First-principles data

According to r2SCAN meta-GGA, a sulfur dopant on a nitrogen site (S_N) in In5N2As3 in Cm (1 of 6 replaced) has a substitution energy E_sub of -1.71 eV.